{"formula": "CaGaIn", "sg": "P63/mmc", "xc": "SevenNet-l3i5 (machine-learned potential)", "formation energy [eV per atom]": -0.4}
{"formula": "VMo2NbS8", "sg": "P2/m", "xc": "PBEsol", "electronic density of states near the Fermi level (within about 0.4 eV) [states/eV per atom]": 0.645}